Simulation summary

When a neutral N interstitial defect in AlZn<sub>2</sub>Nb (P4/mmm) (supercell size: 32 atoms, reference: pure elements) is calculated with r²SCAN, the defect formation enthalpy ΔH<sub>f</sub> is 0.80 eV.
When a neutral C interstitial in ZrHf<sub>4</sub>CN<sub>4</sub> (I4mm) (supercell size: 50 atoms, reference: pure elements) is calculated with GGA-PBEsol (remark: doubtful), the defect formation enthalpy ΔH<sub>f</sub> is 4.35 eV.
When a neutral Si-site vacancy (site 1 of 5) in GeSi<sub>11</sub> (C222) (in the germanium-rich limit, using a cell of 24 atoms) is calculated with LAK (remark: doubtful: it includes the strain energy of another functional's geometry), the defect formation enthalpy ΔH<sub>f</sub> is 4.14 eV.
When a neutral Sb-site vacancy (next to 8 Cs and 3 K) in KRbCs<sub>4</sub>Sb<sub>2</sub> (P-6m2) (supercell size: 32 atoms, reference: pure elements) is calculated with MACE-MPA-0 (machine-learned potential), the defect formation enthalpy ΔH<sub>f</sub> is 2.09 eV.
We ran HSE on a neutral Fe-site vacancy (next to 6 Fe, 4 Ti and 4 Zr) in Fe<sub>3</sub>Ti<sub>2</sub>Zr (P4/mmm) (supercell size: 54 atoms, reference: pure elements) (remark: doubtful: it includes the strain energy of another functional's geometry) and found that its defect formation enthalpy ΔH<sub>f</sub> is 0.90 eV.
When a neutral S-site vacancy in SnHfS<sub>2</sub> (R-3m) (supercell size: 36 atoms, reference: pure elements) is calculated with PET-OMAD-S (machine-learned potential), the defect formation enthalpy ΔH<sub>f</sub> is 3.81 eV.
When a neutral H interstitial defect in Au<sub>2</sub>BaO<sub>2</sub> (I4<sub>1</sub>/amd) (supercell size: 30 atoms, reference: pure elements) is calculated with HSE, the defect formation enthalpy ΔH<sub>f</sub> is 0.65 eV.
We ran TPSS on neutral Cu on the Rh site in AlCuPdRh (F-43m) (supercell size: 32 atoms, reference: pure elements) (remark: doubtful: it includes the strain energy of another functional's geometry) and found that its defect formation enthalpy ΔH<sub>f</sub> is 0.79 eV.
When a neutral Cu vacancy in Pd3Au4Cu (C2/m) (32-atom cell, from the pure elements) is calculated with MACE-MPA-0 (machine-learned potential), the defect formation enthalpy ΔH<sub>f</sub> is 0.96 eV.
When a neutral In-site vacancy in a sheet of InSe<sub>2</sub> (in the indium-rich limit, using a cell of 24 atoms) is calculated with SevenNet-l3i5 (machine-learned potential), the defect formation enthalpy ΔH<sub>f</sub> is 2.50 eV.
When neutral Ni on the Al site (13-fold site) in Al<sub>4</sub>Ni (I4/mmm) (in the aluminum-rich limit, using a cell of 45 atoms) is calculated with LDA (remark: doubtful: it includes the strain energy of another functional's geometry), the defect formation enthalpy ΔH<sub>f</sub> is 1.02 eV.
When a neutral Sb vacancy (site 4 of 5) in In3Ga4As2Sb5 (P1) (28-atom cell, from the pure elements) is calculated with r²SCAN, the defect formation enthalpy ΔH<sub>f</sub> is 2.73 eV.
When a neutral H interstitial defect in alpha-NbO<sub>2</sub> (I4<sub>1</sub>/a) (in the oxygen-rich limit, using a cell of 48 atoms) is calculated with r²SCAN, the defect formation enthalpy ΔH<sub>f</sub> is 0.93 eV.
We ran r²SCAN on neutral Zn on the Al site (site 2 of 3) in Al<sub>4</sub>ZnAg<sub>3</sub>Ba<sub>2</sub> (P-4m2) (supercell size: 40 atoms, reference: pure elements) and found that its defect formation enthalpy ΔH<sub>f</sub> is 0.17 eV.
When a neutral Ga vacancy (5-fold site) in Ca2Ir4Ga3Sn (P-4m2) (30-atom cell, from the pure elements) is calculated with r2SCAN+SOC (remark: doubtful: it includes the strain energy of another functional's geometry), the defect formation enthalpy ΔH<sub>f</sub> is 3.09 eV.
When neutral Zr on the Ti site in TiZr<sub>2</sub>HfN<sub>4</sub> (I-4m2) (supercell size: 32 atoms, reference: pure elements) is calculated with r²SCAN, the defect formation enthalpy ΔH<sub>f</sub> is -0.21 eV.
When a neutral O interstitial defect in ZnTa<sub>8</sub> (I4/mmm) (in the zinc-rich limit, using a cell of 27 atoms) is calculated with r²SCAN, the defect formation enthalpy ΔH<sub>f</sub> is -3.86 eV.
We ran r²SCAN on neutral In on the Al site in Al<sub>3</sub>GaIn<sub>2</sub>As<sub>6</sub> (P31m) (supercell size: 36 atoms, reference: pure elements) and found that its defect formation enthalpy ΔH<sub>f</sub> is 0.47 eV.
When a neutral Au interstitial in AlAu<sub>6</sub>La<sub>2</sub> (P-3m1) (supercell size: 27 atoms, reference: pure elements) is calculated with rMS-RPBEl (remark: doubtful: it includes the strain energy of another functional's geometry), the defect formation enthalpy ΔH<sub>f</sub> is 0.53 eV.
We ran SevenNet-l3i5 (machine-learned potential) on a neutral N-site vacancy in WZrN (P4/nmm) (supercell size: 24 atoms, reference: pure elements) and found that its defect formation enthalpy ΔH<sub>f</sub> is 1.39 eV.
We ran GGA-PBEsol on neutral Se on the Sb site in Ag<sub>3</sub>SbSe<sub>3</sub> (R-3) (supercell size: 28 atoms, reference: pure elements) and found that its defect formation enthalpy ΔH<sub>f</sub> is 1.54 eV.
When a neutral W vacancy (site 2 of 2) in VW2TaS8 (P3m1) (36-atom cell, from the pure elements) is calculated with GGA-PBEsol (remark: doubtful: it includes the strain energy of another functional's geometry), the defect formation enthalpy ΔH<sub>f</sub> is 5.85 eV.
We ran MACE-MPA-0 (machine-learned potential) on a neutral Te-site vacancy (site 2 of 2) in Zr<sub>2</sub>Te (C2/m) (in the zirconium-rich limit, using a cell of 36 atoms) and found that its defect formation enthalpy ΔH<sub>f</sub> is 1.47 eV.
We ran PBEsol+D3(BJ) on neutral Cd on the Mg site in Zn<sub>2</sub>CdMgO<sub>4</sub> (R3m) (supercell size: 32 atoms, reference: pure elements) (remark: doubtful: it includes the strain energy of another functional's geometry) and found that its defect formation enthalpy ΔH<sub>f</sub> is 3.37 eV.
We ran LDA on a neutral Te-site vacancy (site 2 of 8) in SnGeSb<sub>4</sub>Te<sub>8</sub> (Pm) (supercell size: 28 atoms, reference: pure elements) (remark: doubtful: it includes the strain energy of another functional's geometry) and found that its defect formation enthalpy ΔH<sub>f</sub> is 1.59 eV.
When a neutral Ac-site vacancy in a sheet of AcFBrI (supercell size: 36 atoms, reference: pure elements) is calculated with HSE, the defect formation enthalpy ΔH<sub>f</sub> is 10.66 eV.
We ran SCAN+rVV10 on a neutral P interstitial in Rh<sub>2</sub>LaP<sub>2</sub> (P3<sub>2</sub>21) (supercell size: 30 atoms, reference: pure elements) (remark: doubtful: it includes the strain energy of another functional's geometry) and found that its defect formation enthalpy ΔH<sub>f</sub> is 1.30 eV.
We ran HSE on a neutral Si vacancy in SnGe2Si3N8 (R3m) (28-atom cell, from the pure elements) (remark: doubtful: it includes the strain energy of another functional's geometry) and found that its defect formation enthalpy ΔH<sub>f</sub> is 11.38 eV.
We ran SCAN on neutral Al on the Ni site (site 1 of 2) in Al<sub>6</sub>CuAgNi<sub>2</sub> (P3m1) (supercell size: 40 atoms, reference: pure elements) (remark: doubtful: it includes the strain energy of another functional's geometry) and found that its defect formation enthalpy ΔH<sub>f</sub> is 2.75 eV.
When a neutral F interstitial in RbLiHgF6 (P312) (27-atom cell, from the pure elements) is calculated with PET-MAD-S 1.6 (machine-learned potential), the defect formation enthalpy ΔH<sub>f</sub> is 0.09 eV.
We ran HSE on a neutral C-site vacancy (site 3 of 3) in Ti<sub>7</sub>ZrC<sub>4</sub> (Pm) (supercell size: 36 atoms, reference: pure elements) (remark: doubtful: it includes the strain energy of another functional's geometry) and found that its defect formation enthalpy ΔH<sub>f</sub> is 3.34 eV.
When a neutral Al vacancy (next to 3 Ni and 3 Pd) in Zr2Pd3NiAl2 (P3m1) (32-atom cell, from the pure elements) is calculated with MACE-MPA-0 (machine-learned potential), the defect formation enthalpy ΔH<sub>f</sub> is 2.87 eV.